DFT results

SnSi6C7 [R3m, #160], +2% biaxial strain in the (0001) plane / DFT-PBEsol / mean electron effective mass 0.39 m_e
RbBr2F [P4/mmm, #123] / PET-MAD-S 1.6 (machine-learned potential) (remark: without LO-TO splitting) / highest zone-center phonon frequency 288 cm-1